Simulation summary

When the (001) surface plane of orthorhombic lithium superoxide (LiO₂) (Pbca) (t_film = 3.7 Å) is calculated with PBEsol+D3(BJ), the ionization potential is 5.85 eV.